Simulation summary

Within r2SCAN+U, F6 K1 Pu1 Tl2 [P-1, no. 2] is found to have a formation energy per atom of -2.98 eV atom⁻¹. Hf1 Ir4 Sn1 Zn2 [P4/mmm, no. 123] was studied in r2SCAN, where its density of states at the Fermi level with spin-orbit coupling equals 0.24 per eV per atom. Ru2 Ta1 [Pnma, no. 62] was studied in r2SCAN, where its V/N equals 15.0 Å³ per atom. Pt7 Sb4 Sm3 [C2/m, no. 12] was studied in r2SCAN, where its free-carrier plasma frequency equals 3.14 eV, its rms Fermi velocity ⟨v_F²⟩^(1/2) equals 4.23 ×10⁵ m/s, its λ × ρ<sub>0</sub> equals 22.6 ×10⁻¹⁶ Ω m², its lowest Drude plasma frequency equals 2.22 eV, its ħω_p (max) equals 4.01 eV and its electrical resistivity times electron mean free path (ρ·λ) for transport along the best axis equals 14.8 ×10⁻¹⁶ Ω m². Within r2SCAN, CaAgGa2 [Pnma] is found to have an imaginary part of the interband dielectric function at 3 eV of 17 and an imaginary part of the interband dielectric function at 5 eV of 4.5. Ca4NBr5 [C2/m] was studied in r2SCAN+rVV10, where its n-type DOS effective mass equals 1.8 m_e, its N<sub>C</sub> (300 K) equals 6.1e+19 cm⁻³, its splitting between the lowest and second-lowest conduction bands equals 0.32 eV, its hole mass equals 4.9 m_e, its density-of-states mass m<sub>d</sub>* for holes equals 7.6 m_e and its N<sub>v</sub> at room temperature equals 5.3e+20 cm⁻³. Nb3 Ru2 Ta2 [C2/m, no. 12] was studied in r2SCAN, where its ⟨q<sub>Bader</sub>⟩(Ta) equals 0.61 e, its ⟨q<sub>Bader</sub>⟩(Nb) equals 0.46 e and its ⟨q<sub>Bader</sub>⟩(Ru) equals -1.29 e. Within r2SCAN, In2 La1 Pd5 [Immm, no. 71] is found to have a free-carrier plasma frequency of 4.14 eV, an rms Fermi velocity ⟨v_F²⟩^(1/2) of 5.75 ×10⁵ m/s, a λ × ρ<sub>0</sub> of 18.3 ×10⁻¹⁶ Ω m², a lowest Drude plasma frequency of 2.99 eV, a ħω_p (max) of 4.87 eV and an electrical resistivity times electron mean free path (ρ·λ) for transport along the best axis of 14.2 ×10⁻¹⁶ Ω m². Ce2 La1 Pd4 Si4 [Immm, no. 71] was studied in r2SCAN, where its 5d orbital population per La atom (occupied states) equals 2.1, its occupied La 5d band centre relative to E<sub>F</sub> equals -2.39 eV, its 4f orbital population per La atom (occupied states) equals 0.2, its occupied La 4f band centre relative to E<sub>F</sub> equals -1.71 eV, its 5d orbital population per Ce atom (occupied states) equals 2.1 and its occupied Ce 5d band centre relative to E<sub>F</sub> equals -2.46 eV. Within r2SCAN, Al5 Cu1 Se8 [F-43m, no. 216] is found to have a 3d orbital population per Cu atom (occupied states) of 9.8, a centroid of the occupied Cu 3d PDOS (E<sub>VBM</sub> = 0) of -1.36 eV, a 3p orbital population per Al atom (occupied states) of 1.7, a 4p orbital population per Se atom (occupied states) of 4.6 and a centroid of the occupied Se 4p PDOS (E<sub>VBM</sub> = 0) of -3.20 eV. CeCu2Ge2 [I4/mmm] was studied in r2SCAN, where its reflectance at 450 nm equals 49 %, its reflectance at 550 nm equals 50 %, its reflectance at 633 nm equals 53 % and its reflectance at 650 nm equals 54 %. Within r2SCAN, Hf2 Pt9 Sb1 [P4/mmm, no. 123] is found to have an interband ε<sub>2</sub> averaged over 800–2500 nm of 23. Li2AgCaF8 [C2/m] was studied in HSE06, where its calculated VBM–CBM gap equals 2.19 eV. Fe1 Pd1 Pt2 [R3m, no. 160] was studied in r2SCAN, where its ⟨q<sub>Bader</sub>⟩(Fe) equals 0.72 e, its ⟨q<sub>Bader</sub>⟩(Pd) equals 0.02 e and its ⟨q<sub>Bader</sub>⟩(Pt) equals -0.37 e. Within HSE06, TlUH2F8 [P-1] is found to have a calculated VBM–CBM gap of 4.26 eV. Fe1 Ni1 [I4<sub>1</sub>/amd, no. 141] was studied in r2SCAN, where its mean Bader basin volume V<sub>Bader</sub> of Fe equals 10.8 Å3 and its mean Bader basin volume V<sub>Bader</sub> of Ni equals 11.8 Å3. Within r2SCAN, Cl3 Cu1 Nd4 O15 Te5 [C2, no. 5] is found to have a ⟨q<sub>Bader</sub>⟩(Nd) of 2.30 e, a ⟨q<sub>Bader</sub>⟩(Cu) of 0.65 e, a ⟨q<sub>Bader</sub>⟩(Te) of 2.35 e, a ⟨q<sub>Bader</sub>⟩(Cl) of -0.70 e and a ⟨q<sub>Bader</sub>⟩(O) of -1.30 e. Bi1 Na1 O3 Sr1 [P2<sub>1</sub>/m, no. 11] was studied in r2SCAN, where its calculated VBM–CBM gap equals 2.69 eV. Within r2SCAN, Li1 O8 Sb3 [P2<sub>1</sub>/c, no. 14] is found to have a Pugh's ratio B/G of 1.69, a longitudinal elastic wave velocity (v<sub>l</sub>) of 6.68 km s⁻¹, a transverse sound velocity of 3.84 km s⁻¹, an average elastic wave velocity v<sub>m</sub> of 4.27 km s⁻¹, a T<sub>D</sub> of 566 K and a lower limit of lattice thermal conductivity of 1.6 W/(m K). Au4 Pd3 Zn1 [C2/m, no. 12] was studied in r2SCAN, where its unscreened Drude ħω_p equals 5.60 eV, its lowest principal unscreened plasma frequency equals 4.74 eV, its −Re(ε)/Im(ε) at a wavelength of 633 nm equals 0.68, its solar absorptance of an opaque sample equals 31 %, its daylight transmittance of a 10 nm film equals 28 % and its width of the photon-energy range with hyperbolic dispersion equals 0.00 eV. Within r2SCAN, Cd1 Hf1 O5 Si1 [C2/c, no. 15] is found to have an n-type DOS effective mass of 0.44 m_e, a N<sub>C</sub> (300 K) of 7.4e+18 cm⁻³, a splitting between the lowest and second-lowest conduction bands of 2.24 eV, a hole mass of 3.3 m_e, a density-of-states mass m<sub>d</sub>* for holes of 7.9 m_e and a N<sub>v</sub> at room temperature of 5.6e+20 cm⁻³. Within r2SCAN, Pu1 Sn3 [Pm-3m, no. 221] is found to have a principal EFG component V<sub>zz</sub> at the Sn site of 18.1 ×10²¹ V/m² and an EFG asymmetry parameter η at the Sn site of 0.06. Within r2SCAN, Al1 W5 [Cmmm, no. 65] is found to have a distance between nearest tungsten atoms of 2.63 angstrom and a W–Al nearest-neighbor distance of 2.74 angstrom. Within r2SCAN, Fe4NiIr7 [P-3m1] is found to have a free-carrier plasma frequency of 5.57 eV, an rms Fermi velocity ⟨v_F²⟩^(1/2) of 4.24 ×10⁵ m/s, a λ × ρ<sub>0</sub> of 7.97 ×10⁻¹⁶ Ω m², a lowest Drude plasma frequency of 2.16 eV, a ħω_p (max) of 6.65 eV and an electrical resistivity times electron mean free path (ρ·λ) for transport along the best axis of 5.86 ×10⁻¹⁶ Ω m². As1 Ca1 Cu1 [P6<sub>3</sub>/mmc, no. 194] was studied in r2SCAN, where its energy offset between the first and second valence bands equals 0.00 eV. C<sub>10</sub>H<sub>18</sub>O<sub>6</sub>Zn [P2<sub>1</sub>/c, no. 14] was studied in r2SCAN+rVV10, where its m<sub>h</sub>* (3° from a) equals 8.6 m_e. F8 Fe1 Mn2 [I-42m, no. 121] was studied in r2SCAN+U, where its magnetization equals 0.38 T and its spin polarization P at the Fermi energy equals 100 %. EuLu2F8 [C2/m] was studied in r2SCAN, where its V/N equals 12.7 Å³ per atom. Within r2SCAN, Au1 In4 Pt1 [P4/mmm, no. 123] is found to have a 5p orbital population per In atom (occupied states) of 2.0 and an occupied In 5p band centre relative to E<sub>F</sub> of -3.58 eV. Ga1 Sb1 Se5 Sr2 [Cmc2<sub>1</sub>, no. 36] was studied in r2SCAN+rVV10, where its Ga–Se nearest-neighbor distance equals 2.37 angstrom, its Sb–Se nearest-neighbor distance equals 2.64 angstrom and its Sr–Se nearest-neighbor distance equals 3.10 angstrom. Within r2SCAN, Pb2ZnTeO6 [C2/m] is found to have a principal EFG component V<sub>zz</sub> at the Te site of -0.90 ×10²¹ V/m² and an EFG asymmetry parameter η at the Te site of 0.51. Within r2SCAN, H5 La1 Mg1 [Cmcm, no. 63] is found to have a formation energy per atom of -0.48 eV atom⁻¹.